DFT results

Within r²SCAN, hexagonal Gd2O3 [P-3m1] is found to have a distance to the next valence band of its spin of 0.13 eV.
the francium manganese telluride Fr$_{2}$MnTe$_{2}$ [Ibam] was studied in r2SCAN+rVV10, where its distance to the next valence band of its spin equals 0.04 eV.
Within r2SCAN+U, the zinc nickel fluoride ZnNiF$_{4}$ [C2/c] is found to have a distance to the next valence band of its spin of 0.00 eV.
Within r2SCAN+U, AgNiAuF6 [P-31c] is found to have a distance to the next valence band of its spin of 0.00 eV.
Ni3(PO4)(P2O7) [P21/c] was studied in r2SCAN+U, where its distance to the next valence band of its spin equals 0.00 eV.
the barium scandium molybdenum oxide Ba$_{2}$ScMoO$_{6}$ [I4/mmm] was studied in r2SCAN+U, where its distance to the next valence band of its spin equals 1.51 eV.
Ag$_{2}$TcCl$_{4}$F$_{2}$ [C2/m] was studied in r2SCAN+rVV10, where its distance to the next valence band of its spin equals 0.03 eV.
the strontium copper rhodium oxide Sr$_{2}$CuRh$_{3}$O$_{8}$ [Cm] was studied in r²SCAN, where its distance to the next valence band of its spin equals 0.00 eV.
Within r2SCAN+rVV10, KOsH2Cl8 [P-1] is found to have a distance to the next valence band of its spin of 0.06 eV.
Within r²SCAN, EuB2O4 [Pbcn] is found to have a distance to the next valence band of its spin of 0.00 eV.
Within r²SCAN, Ba2CmO4 [Pbam] is found to have a distance to the next valence band of its spin of 0.00 eV.
Within r²SCAN, the potassium rhodium fluoride KRhF$_{5}$ [Imma] is found to have a distance to the next valence band of its spin of 0.07 eV.
Within r2SCAN+rVV10, CsPb2PuBr8 [P2/m] is found to have a distance to the next valence band of its spin of 0.18 eV and a distance to the valence top of the other spin of 1.30 eV.
Within r2SCAN+U, the strontium chromium zirconium oxide Sr$_{3}$Cr$_{2}$ZrO$_{9}$ [C2] is found to have a distance to the next valence band of its spin of 0.03 eV.
the sodium thallium copper chloride NaTlCuCl$_{6}$ [C2] was studied in r2SCAN+rVV10, where its distance to the next valence band of its spin equals 0.22 eV.
Within r2SCAN+rVV10, TlMnTiTe3 [P21/m] is found to have a distance to the next valence band of its spin of 0.00 eV.